mBEEF gives Ba2CuFeO3S (P4/nmm) (-3.6% biaxial strain in the (100) plane) a total magnetic moment per atom of 0.6 Bohr magnetons per atom.
PBEsol+SOC predicts that Fe3PtPdNi7 (Pmmm) has a total magnetic moment per atom of 1.1 Bohr magnetons per atom.
hybrid DFT (HSE06) gives CaFePdGe2 (I-4m2) (remark: not the ground state) a total magnetic moment per atom of 0.6 Bohr magnetons per atom.
DFT (r2SCAN) gives Ta2MnAu9 (P4/mmm) a total magnetic moment per atom of 0.6 Bohr magnetons per atom.
hybrid DFT (HSE06) predicts that intermetallic MnCoZn₂ (P4/mmm) has a total magnetic moment per atom of 1.5 Bohr magnetons per atom.
DFT (r2SCAN) predicts that the iron platinum silicide Fe₃Pt₄Si (I4/mmm) has a total magnetic moment per atom of 1.3 Bohr magnetons per atom.
DFT (PBEsol) predicts that the titanium zirconium chromium nitride TiZr₂CrN₄ (R3m) has a total magnetic moment per atom of 0.2 Bohr magnetons per atom.
PBEsol+SOC predicts that NaAc2RuSe6 (Fm-3m) (remark: not the ground state) has a total magnetic moment per atom of 0.2 Bohr magnetons per atom.